DFT results

InBiS2 (P-6m2), at 1.5 GPa by r2SCAN+SOC => volume per atom 27.5 A^3/atom
ordered Cd0.25Zn0.75Se0.5Te0.5 (P-4m2) by Stillinger-Weber (force field) => C44 29.88 GPa